PBEsol predicts that Hg5MgSe2Te4 [P3m1] has an atomic volume of 32.4 Å³ per atom.
r2SCAN0 gives AuBGeO4 [I-4] (on the lattice of AgBGeO4) a calculated lowest direct bandgap of 3.516 eV.